DFT results

| formula | symmetry | system | theory | band gap of the bands used, in HSE06 with spin-orbit coupling [eV] |
|---|---|---|---|---|
| tetragonal Ge3P4 | I-42m | temperature: 600, bands: hse06, carriers: electrons, doping: 19 | r2SCAN's bands fitted to HSE06's (with spin-orbit coupling) | 0.53 |
| monoclinic RhSSn | P21/c | - | r2SCAN's bands fitted to HSE06's (with spin-orbit coupling) | 0.54 |
| orthorhombic Ba2InSe5Y | Cmc21 | - | r2SCAN's bands fitted to HSE06's (with spin-orbit coupling) | 1.96 |
| rhombohedral Ca3Se4Sn | R-3m | temperature: 600, bands: hse06, carriers: holes, doping: 19 | r2SCAN's bands fitted to HSE06's (with spin-orbit coupling) | 2.00 |
| monoclinic La2PbTe4 | C2/m | - | r2SCAN's bands fitted to HSE06's (with spin-orbit coupling) | 1.20 |
| MgCdZn2Te4 | I-42m | - | r2SCAN's bands fitted to HSE06's (with spin-orbit coupling) | 1.90 |
| CdBe2Se3 | Cc | - | r2SCAN's bands fitted to HSE06's (with spin-orbit coupling) | 3.23 |
| orthorhombic zinc germanium dinitride | Pna21 | - | r2SCAN's bands fitted to HSE06's (with spin-orbit coupling) | 3.30 |
| monoclinic Na2S3Zr | C2/m | - | r2SCAN's bands fitted to HSE06's (with spin-orbit coupling) | 2.65 |
| cubic sodium wolframate (Na2WO4) | Fd-3m | - | r2SCAN's bands fitted to HSE06's (with spin-orbit coupling) | 6.81 |
| rock-salt magnesium selenide | Fm-3m | - | r2SCAN's bands fitted to HSE06's (with spin-orbit coupling) | 2.51 |
| Ag2MgGeS4 | Pc | temperature: 900, bands: hse06, carriers: electrons, doping: 19 | r2SCAN's bands fitted to HSE06's (with spin-orbit coupling) | 2.56 |
| orthorhombic BeHg2Te3 | Cmc21 | - | r2SCAN's bands fitted to HSE06's (with spin-orbit coupling) | 0.87 |
| monoclinic Hf2N4Zr | C2/m | temperature: 600, bands: hse06, carriers: electrons, doping: 19 | r2SCAN's bands fitted to HSE06's (with spin-orbit coupling) | 1.83 |
| MgSb4Te7 | P-3m1 | - | r2SCAN's bands fitted to HSE06's (with spin-orbit coupling) | 0.12 |
| monoclinic AlCu2GaS2Se2 | C2 | - | r2SCAN's bands fitted to HSE06's (with spin-orbit coupling) | 2.17 |
| Ag2InGaSe4 | I-4 | - | r2SCAN's bands fitted to HSE06's (with spin-orbit coupling) | 1.12 |
| tetragonal Al2BeS4 | I-4 | temperature: 600, bands: hse06, carriers: holes, doping: 19 | r2SCAN's bands fitted to HSE06's (with spin-orbit coupling) | 3.93 |
| orthorhombic BaCuS3Sc | Cmcm | - | r2SCAN's bands fitted to HSE06's (with spin-orbit coupling) | 1.76 |
| tetragonal STeZn2 | I-42d | temperature: 600, bands: hse06, carriers: holes, doping: 19 | r2SCAN's bands fitted to HSE06's (with spin-orbit coupling) | 2.46 |
| half-Heusler NiSbY | - | - | r2SCAN's bands fitted to HSE06's (with spin-orbit coupling) | 0.39 |
| tetragonal In2SiTe | I-42d | - | r2SCAN's bands fitted to HSE06's (with spin-orbit coupling) | 1.15 |
| tetragonal BCu2GaS4 | I-4 | - | r2SCAN's bands fitted to HSE06's (with spin-orbit coupling) | 3.05 |
| orthorhombic Cu2RbS4Ta | Ama2 | - | r2SCAN's bands fitted to HSE06's (with spin-orbit coupling) | 3.14 |